- CrMnP2 (#31): r²SCAN resistivity times mean free path along worst axis 36.4 ×10⁻¹⁶ Ω m², spin polarisation of current 92 %
- Sc2Pd2Si (C2/c): r²SCAN elastic constant (C44) 51.8 GPa, elastic constant (C55) 43.2 GPa, elastic constant (C66) 65.5 GPa, elastic constant (C15) -26.4 GPa, elastic constant (C25) 4.9 GPa, elastic constant (C35) 10.8 GPa
- Y2Pd8As (#123): r²SCAN calculated band gap 0.00 eV
- Sr4La2MgRu2O12 (#129): r²SCAN formation energy -2.71 eV/atom
- Eu2B5O9(OH)·H2O (#1): r²SCAN electrons per atom (filled shells, Eu 5d) 0.7, band centre from the valence band top (filled shells, Eu 5d) -7.11 eV, electrons per atom (filled shells, Eu 4f) 7.0, band centre from the valence band top (filled shells, Eu 4f) -0.09 eV, electrons per atom (filled shells, H 1s) 0.3, band centre from the valence band top (filled shells, H 1s) -10.63 eV
- CaPd3Al2 (#191): r²SCAN nearest neighbours (Pd–Al) 2.54 Å, nearest neighbours (Ca–Al) 3.24 Å
- Ni2GaSeS2 (#1): r²SCAN elastic constant (C45) -0.2 GPa, elastic constant (C46) -10.9 GPa, elastic constant (C56) -0.8 GPa
- CaLaNi8B2 (#191): r²SCAN interband ε2 (3 eV) 11, interband ε2 (5 eV) 7.6
- SrPt2GeSi (#129): r²SCAN shear modulus 38.2 GPa, Young's modulus 104 GPa, Poisson ratio 0.36, density 10.1 g/cm³, hydrostatic bulk modulus 122 GPa, universal anisotropy index 0.97
- AgAu7In2Bi2 (#12): r²SCAN unscreened plasma energy of free electrons 5.45 eV, least unscreened plasma energy over polarisations 4.04 eV, lowest plasmon 9.23 eV, plasmonic quality −ε1/ε2 at 633 nm 1.6, sunlight absorbed by an opaque piece 20 %, daylight through a 10 nm film 28 %
- CoNiGa2 (#63): r²SCAN mean Bader basin volume (Co) 12.0 Å³, mean Bader basin volume (Ni) 12.1 Å³, mean Bader basin volume (Ga) 11.8 Å³
- HfIr6Ga5 (Immm): r²SCAN interband ε2 (3 eV) 15, interband ε2 (5 eV) 10
- W3MoTe2Se6 (#187): r2SCAN+rVV10 nearest neighbours (W–Se) 2.54 Å, nearest neighbours (Mo–Te) 2.69 Å
- SrNi2RuGa4 (#166): r²SCAN mean Bader basin volume (Sr) 20.7 Å³, mean Bader basin volume (Ni) 15.2 Å³, mean Bader basin volume (Ru) 16.2 Å³, mean Bader basin volume (Ga) 17.3 Å³
- Y2RhCu (P21/m): r²SCAN unscreened plasma energy of free electrons 3.89 eV, least unscreened plasma energy over polarisations 3.05 eV, lowest plasmon 12.52 eV, plasmonic quality −ε1/ε2 at 633 nm 0.00, sunlight absorbed by an opaque piece 42 %, daylight through a 10 nm film 27 %
- Mo6RuGa (#200): r²SCAN net magnetic moment 0.14 μB/atom
- Fe5Ir (Cmmm): r²SCAN formation energy -0.12 eV/atom
- Ni2NbSn (#194): r²SCAN permittivity at 633 nm (ε1) 17, permittivity at 633 nm (ε2) 30
- CsFeScTe3 (P21/m): r2SCAN+rVV10 volume 34.4 Å³/atom
- Ca2AgFeO3Se (#129): r²SCAN electrons per atom (filled shells, Ag 4d) 9.8, band centre from the valence band top (filled shells, Ag 4d) -3.92 eV, electrons per atom (filled shells, Fe 3d) 5.8, band centre from the valence band top (filled shells, Fe 3d) -4.41 eV, electrons per atom (filled shells, O 2p) 5.3, band centre from the valence band top (filled shells, O 2p) -3.46 eV
- Ca2Pt7InP3 (#119): r²SCAN formation energy -0.95 eV/atom
- MoRu (#12): r²SCAN interband ε2 (0.5 eV) 137, interband ε2 (0.75 eV) 98, interband ε2 (1 eV) 75, interband ε2 (1.25 eV) 56, interband ε2 (1.5 eV) 47, interband ε2 (2 eV) 41
- LaMgRu (#64): r²SCAN volume 24.1 Å³/atom
- SrGe3S4 (#6): r²SCAN hole mass (along b) 0.80 m_e, hole mass (at 6° from the normal to the bc plane) 0.91 m_e, hole mass (at 6° from c) 2.6 m_e
- CeMoN3 (#62): r²SCAN formation energy -1.10 eV/atom
- YCrC2 (#194): r²SCAN mean Bader basin volume (Y) 13.6 Å³, mean Bader basin volume (Cr) 10.4 Å³, mean Bader basin volume (C) 12.0 Å³
- ThPt2B2C (I4/mmm): r²SCAN unscreened plasma energy of free electrons 4.85 eV, least unscreened plasma energy over polarisations 4.52 eV, lowest plasmon 13.12 eV, sunlight absorbed by an opaque piece 49 %, daylight through a 10 nm film 38 %, width of hyperbolic range 0.00 eV
- Ti8C5O3 (#166): r²SCAN absorption of a small sphere in water (400 to 700 nm) 21 μm²/μm³, absorption of a small sphere in water (700 to 1350 nm) 8.4 μm²/μm³
- YHfSn (#129): r²SCAN absorption of a small sphere in water (400 to 700 nm) 17 μm²/μm³, absorption of a small sphere in water (700 to 1350 nm) 6.3 μm²/μm³
- NaCoSeS (R3m): HSE06 calculated band gap 1.52 eV
- Sc2PtAl8 (#123): r²SCAN elastic constant (C11) 214 GPa, elastic constant (C12) 31.1 GPa, elastic constant (C13) 61.3 GPa, elastic constant (C33) 191 GPa, elastic constant (C44) 74.5 GPa, elastic constant (C66) 54.3 GPa
- PrRu2Si2 (#139): r²SCAN states at the Fermi level per eV per atom of its element (Pr 5d) 0.53, states at the Fermi level per eV per atom of its element (Ru 4d) 0.45, states at the Fermi level per eV per atom of its element (Si 3p) 0.20